CoAgCu3 (space group Imm2) / EAM (force field) (remark: doubtful: it relaxed to a cell whose proportions differ from the given one's by over 8%) / wavenumber of the lowest-lying optical phonon at the Brillouin zone centre (negative if imaginary): 86.58 cm⁻¹
orthorhombic InZn (space group Pmma, No. 51), keeping the MgZn lattice / CHGNet 0.3.0 (machine-learned potential) / wavenumber of the lowest-lying optical phonon at the Brillouin zone centre (negative if imaginary): -36.25 cm⁻¹
trigonal silicon(IV) selenide (SiSe2) (space group P3121, No. 152), under biaxial strain of +1% in the (0001) plane, other dimensions fixed / PET-OMat-S+D3(BJ) (machine-learned potential) / wavenumber of the lowest-lying optical phonon at the Brillouin zone centre (negative if imaginary): 39.04 cm⁻¹
Pt3Au (space group Pm-3m) / r2SCAN / wavenumber of the lowest-lying optical phonon at the Brillouin zone centre (negative if imaginary): 110.6 cm⁻¹